Calculated properties

According to ωB97X-D3(BJ), gaseous ZrCl4(OH2)⁺ (doublet, cation of: aquatetrachlorozirconium) has a largest angle subtended at Zr by Cl and O of 145 °.